First-principles data

ZnCr2Te4 (space group Fd-3m), neutral Zn vacancy, 28-atom cell | vdW-DF2 | D(E) averaged from about 0.4 eV below to about 0.4 eV above EF: 0.309 states/eV per atom | spin polarization around the Fermi energy: 44.88 % | net spin magnetisation per cell: 22.75 μB | maximum site-projected spin moment: 3.274 μB
δ-Al3Ni2 (space group P-3m1), Mo substituting for Al (6-fold site), 1 in 18 | hybrid DFT (HSE06) | D(E) averaged from about 0.4 eV below to about 0.4 eV above EF: 0.259 states/eV per atom
Ag2 Hf1 W2 Zr1 (space group Imma) | BEEF-vdW | D(E) averaged from about 0.4 eV below to about 0.4 eV above EF: 0.526 states/eV per atom
C8 Mo1 Nb2 Ta5 (space group C2/m) | r²SCAN+D3(BJ) | D(E) averaged from about 0.4 eV below to about 0.4 eV above EF: 0.317 states/eV per atom
Cu2 Si1 Te3 (space group Cm) | DFT (PBEsol) | D(E) averaged from about 0.4 eV below to about 0.4 eV above EF: 0.184 states/eV per atom | VRH shear modulus G: 25.94 GPa | VRH Young's modulus: 68.27 GPa | Poisson's ratio νH in the Hill approximation: 0.316 | polycrystalline longitudinal elastic wave velocity vl: 4.056 km/s | transverse acoustic velocity vT in polycrystalline form: 2.104 km/s
Mg1 N1 Zr3 (space group Pm-3m) | vdW-DF2 | D(E) averaged from about 0.4 eV below to about 0.4 eV above EF: 0.583 states/eV per atom
Au1 Mg8 Rh2 (space group P-1) | WC | D(E) averaged from about 0.4 eV below to about 0.4 eV above EF: 0.353 states/eV per atom
Ba1 Zn5 (space group Cmcm), La-for-Ba substitution (LaBa), 1-in-4 replacement | BEEF-vdW | D(E) averaged from about 0.4 eV below to about 0.4 eV above EF: 0.421 states/eV per atom
Al1 Sr6 Zn5 (space group P2/m) | DFT (r2SCAN) | D(E) averaged from about 0.4 eV below to about 0.4 eV above EF: 0.659 states/eV per atom
PdAu6Cu (space group P4/mmm), neutral Au vacancy (next to 8 Au and 4 Pd), 32-atom cell | r²SCAN+SOC | D(E) averaged from about 0.4 eV below to about 0.4 eV above EF: 0.319 states/eV per atom
Se2 Ta1 (space group P-6m2), Sr-for-Ta substitution (SrTa) (site 3 of 3), 1-in-16 replacement | optPBE-vdW | D(E) averaged from about 0.4 eV below to about 0.4 eV above EF: 0.634 states/eV per atom
Fe1 Sb2 Se4 (space group P-1), As-for-Se substitution (AsSe) (site 2 of 4), 1-in-16 replacement | DFT (PBEsol) (remark: not the ground state) | D(E) averaged from about 0.4 eV below to about 0.4 eV above EF: 0.641 states/eV per atom | spin polarization around the Fermi energy: -29.80 % | net spin magnetisation per cell: 9.912 μB | maximum site-projected spin moment: 3.037 μB
Ca2Zn3Ga4Sn (space group P-4m2), neutral Ga vacancy (site 2 of 3), 30-atom cell | DFT (r2SCAN) | D(E) averaged from about 0.4 eV below to about 0.4 eV above EF: 0.269 states/eV per atom
ScCoBN (space group P4/nmm), neutral O interstitial, 32-atom cell | DFT (LDA) | D(E) averaged from about 0.4 eV below to about 0.4 eV above EF: 0.339 states/eV per atom
S4 Se2 Sn2 Ta1 (space group P-3m1), Pb-for-Sn substitution (PbSn), 1-in-8 replacement | r²SCAN+D3(BJ) | D(E) averaged from about 0.4 eV below to about 0.4 eV above EF: 0.257 states/eV per atom
C6 In3 Tl5 (space group Pm) | hybrid DFT (HSE06) | D(E) averaged from about 0.4 eV below to about 0.4 eV above EF: 0.098 states/eV per atom